Simulation summary

* IrRh$_2$Ge$_4$ [C2/m, no. 12], 193Ir Mössbauer effect: DFT-r2SCAN ΔE$_Q$(Ir) 3.43 mm/s, principal EFG component V$_{zz}$ at the Ir site 21.6 ×10²¹ V/m², (V$_{xx}$ − V$_{yy}$)/V$_{zz}$ at the Ir site 0.43
* RuNbTa$_6$ [I4/mmm, no. 139]: DFT-r2SCAN lowest plasmon energy ħω_pl 14.61 eV
* IrNi$_9$Co$_2$ [P4/mmm, no. 123], 193Ir Mössbauer effect: DFT-r2SCAN ΔE$_Q$(Ir) -0.51 mm/s, principal EFG component V$_{zz}$ at the Ir site -3.29 ×10²¹ V/m², (V$_{xx}$ − V$_{yy}$)/V$_{zz}$ at the Ir site 0.00
* Pt$_3$Ni$_7$ [C2/m, no. 12]: r2SCAN with spin–orbit coupling MAE 0.39 meV per magnetic atom
* PtPu [Cmcm, no. 63]: DFT-r2SCAN principal EFG component V$_{zz}$ at the Pt site 13.5 ×10²¹ V/m², (V$_{xx}$ − V$_{yy}$)/V$_{zz}$ at the Pt site 0.46
* Na4ScU3N8 [R-3m]: DFT-r2SCAN fully spin-polarised energy range at the top of the valence band 1.06 eV, E$_{CBM}$(opposite spin) − E$_{CBM}$ 0.10 eV
* kotulskite (PdTe) [P6$_3$/mmc, no. 194]: DFT-r2SCAN lowest plasmon energy ħω_pl 13.23 eV, energy width ΔE of the hyperbolic window 0.00 eV
* ThN (100)/Cu$_3$NbSe$_4$ (100) interface: r2SCAN+rVV10 (remark: this method failed a lab check: work of separation) work per unit area to separate the interface into two free surfaces 1.25 J/m²
* V$_5$Si$_3$ [I4/mcm, no. 140]: r2SCAN0 ΔH$_f$ -0.68 eV atom⁻¹ [expt.: formation enthalpy = -400 kJ/mol, or -0.52 eV/atom (298 K)]
* Sr$_2$BaO$_3$ [P$\bar{3}$m1, no. 164], Sr$_{\mathrm{i}}$, in the growth that favours it most: r2SCAN with HSE06 band edges (remark: further charges may be stable) formation energy (charge +2, Fermi level at VBM) -2.41 eV, formation energy (charge +1, Fermi level at VBM) 1.70 eV
* Au$_4$CuMg$_2$ [I4/mmm, no. 139], 197Au Mössbauer effect: DFT-r2SCAN ΔE$_Q$(Au) 2.61 mm/s, principal EFG component V$_{zz}$ at the Au site 23.5 ×10²¹ V/m², (V$_{xx}$ − V$_{yy}$)/V$_{zz}$ at the Au site 0.55
* α-CaGe$_2$, p-type carriers: r2SCAN with spin–orbit coupling (remark: The undoped crystal's own electrons and holes change the coefficient by 10 μV/K or more up to 10²⁰ per cm³ at 300 K, up to 10²⁰ at 600 K and up to 10²⁰ at 900 K, and the second set's often at heavier doping and lower temperature too. Those values, of which some even have their sign reversed, hang on the overlap, and on giving electrons and holes the same relaxation time. r2SCAN can close a real gap. HSE06 gives these bands no gap) 600 K Seebeck coefficient when doped to 1e+21 carriers per cubic centimeter 18 μV/K
* La3Pt2 [R-3m]: r2SCAN+rVV10 principal EFG component V$_{zz}$ at the Pt site -0.94 ×10²¹ V/m², (V$_{xx}$ − V$_{yy}$)/V$_{zz}$ at the Pt site 0.00
* hexagonal GeO$_2$, Cr$_{\mathrm{Ge}}$, in the growth that favours it most: r2SCAN with HSE06 band edges formation energy (charge +2, Fermi level at VBM) -2.83 eV, formation energy (charge +1, Fermi level at VBM) -1.41 eV, formation energy (charge 0, Fermi level at VBM) 1.10 eV, formation energy (charge -1, Fermi level at VBM) 5.99 eV
* Zn$_{11}$PtHf [C2/m, no. 12]: DFT-r2SCAN principal EFG component V$_{zz}$ at the Hf site 3.99 ×10²¹ V/m², (V$_{xx}$ − V$_{yy}$)/V$_{zz}$ at the Hf site 0.96, absolute value of eQV_zz/h at the hafnium nucleus 325 MHz, principal EFG component V$_{zz}$ at the Pt site -3.92 ×10²¹ V/m², (V$_{xx}$ − V$_{yy}$)/V$_{zz}$ at the Pt site 0.48
* B20 RhGe: DFT-r2SCAN lowest plasmon energy ħω_pl 20.00 eV